Computed values

CaF2 (space group Fm-3m), Cr on Ca's site
functional: DD-RSH-CAM
remark: this charge state isn't settled
nearest-neighbor Cr-F distance (charge state -4): 2.81 Å
off-center distance of the Cr dopant, charge state -4: 0.67 Å

rhombohedral AlF<sub>3</sub>, Cr interstitial (Cr<sub>i</sub>)
functional: DD-RSH-CAM
nearest-neighbor Cr-F distance (charge state +2): 2.03 Å
nearest-neighbor Cr-F distance (charge state +1): 2.24 Å
nearest-neighbor Cr-F distance (charge state -2): 2.05 Å
nearest-neighbor Cr-F distance (charge state -3): 1.98 Å